Computed values

SnGeSe4 (I-4)
functional: MACE-MPA-0 (machine-learned potential)
formation energy: -0.3 eV/atom

scandium sesquiselenide (Pnma)
functional: BLYP
theoretical band gap: 0.3 eV
observed: Sc2Se3 (Fddd): band gap 2.13 eV